Computed values

At the r2SCAN level, YNi2Al [Pmma] shows a real dielectric function ε1(633 nm) of -7.1 and an ε″(633 nm) of 17.

According to r2SCAN, BaRhIn5 [P4/mmm] has a real dielectric function ε1(633 nm) of -13 and an ε″(633 nm) of 21.